DFT results

According to LDA, Ca2FeBiO6 (space group #12) (remark: not the ground state; doubtful) has a formation energy of -2.36 eV/atom.
At the HSE level, Mo5Ag3 (space group #35) (remark: doubtful: it includes the strain energy of another functional's geometry) shows a formation energy of 0.34 eV/atom.
According to r²SCAN, Ir3NiSi2 (space group I-42d) has a formation energy of -0.55 eV/atom.
At the SevenNet-0 (machine-learned potential) level, CoPdSn6 (space group #148) shows a formation energy of -0.17 eV/atom.
At the r²SCAN level, Mg3RuAu2 (space group #123) shows a formation energy of -0.36 eV/atom.
According to SevenNet-0 (machine-learned potential), TaW6Mo (space group #123) has a formation energy of -0.12 eV/atom.
According to r²SCAN+D3(BJ)-ATM, C4H10N4Se2 (space group #14) has a formation energy of -0.13 eV/atom.
At the HSE level, Ni3RhPt2 (space group #156) shows a formation energy of -0.09 eV/atom.
According to GGA-PBEsol, CoSn (space group #12) has a formation energy of -0.13 eV/atom. In experiments on CoSn (P6/mmm), the formation enthalpy is -0.152 eV/atom (298 K).
According to RPA@r²SCAN, ZnAl2B6 (space group #191) has a formation energy of 0.03 eV/atom.
At the AM05 level, RbK4LiAs2 (space group R-3m) (remark: doubtful: it includes the strain energy of another functional's geometry) shows a formation energy of -0.42 eV/atom.
According to PET-OMat-S (machine-learned potential), RuCu2 (space group #164) has a formation energy of 0.20 eV/atom.
At the GGA-PBEsol level, PdCu2Zn2 (space group #166) shows a formation energy of -0.23 eV/atom.
At the GGA-PBEsol level, Ag3VSe4 (space group #46) shows a formation energy of -0.15 eV/atom.
At the PET-MAD-S 1.6 (machine-learned potential) level, zirconium diselenide (space group #166) (remark: doubtful: it includes the strain energy of another functional's geometry) shows a formation energy of -1.57 eV/atom.
At the HSE level, Ta3CoBi (space group #11) shows a formation energy of 0.21 eV/atom.